{"formula": "MgFe4Rh5", "sg": "P4/mmm", "xc": "DFT-PBEsol", "elastic stiffness coefficient c13 [GPa]": 151.3, "elastic stiffness coefficient c33 [GPa]": 261.2, "elastic stiffness coefficient c44 [GPa]": 116.6, "maximum atom-resolved spin moment [μB]": 3.221, "VRH Poisson's ratio": 0.300, "polycrystalline longitudinal sound velocity [km/s]": 5.736}
{"formula": "(100)-oriented BCCuY surface", "sg": "P4/nmm", "case": "8.9 Å slab", "xc": "r²SCAN+rVV10", "mean density of states in a window of roughly ±0.2 eV centred on E_F [states/eV per atom]": 0.343}
{"formula": "(10-11)-oriented CaMg3 surface", "sg": "P6_3/mmc", "case": "11.8 Å slab", "xc": "PET-MAD-S 1.6 (machine-learned potential)", "E_surf [J m⁻²]": 0.70}
{"formula": "(100)-oriented AlGe2LaTi surface", "sg": "I-4m2", "case": "10.2 Å slab", "xc": "DFT (LDA)", "electron work function [eV]": 4.20}
{"formula": "(100)-oriented Al3As3Ga2Sb2 surface", "sg": "I-4m2", "case": "6.2 Å slab", "xc": "DFT-HSE06", "electron affinity χ [eV]": 4.71}
{"formula": "IrNiV6", "sg": "Pm-3", "xc": "DFT-r2SCAN", "length of lattice vector a [Å]": 4.701}
{"formula": "Ag3Pt5Rh", "sg": "Fmm2", "xc": "DFT-r2SCAN", "transverse acoustic velocity v_T in polycrystalline form [km/s]": 1.913, "θ_D from elastic constants [K]": 256.2}
{"formula": "(100)-oriented BiIn2Ti5 surface", "sg": "I4/mmm", "case": "10.4 Å slab", "xc": "r²SCAN+rVV10", "electron work function [eV]": 4.14}
{"formula": "La6Pd12PtZn4", "sg": "Im-3m", "case": "well-separated dopants", "xc": "HISS", "remark": "doubtful: it includes the strain energy of another functional's geometry", "energy of the pair relative to the two isolated defects [eV]": 0.009}
{"formula": "MgCdSTe", "sg": "R3m", "case": "(11-20) surface, 6.5 Å film", "xc": "AM05", "remark": "doubtful: it includes the strain energy of another functional's geometry", "E_surf [J m⁻²]": 0.35}
{"formula": "(11-20)-oriented AgAl2AuO4 surface", "sg": "P-6m2", "case": "5.8 Å slab", "xc": "vdW-DF-C09", "ionization potential [eV]": 4.85}
{"formula": "Al2CuGaHf3Rh2", "sg": "Cm", "case": "neutral V(Hf) (site 2 of 2), 27-atom supercell", "xc": "DFT-r2SCAN", "mean outward relaxation of the nearest neighbours around the defect [Å]": -0.063, "maximum atomic displacement in the host lattice [Å]": 0.486}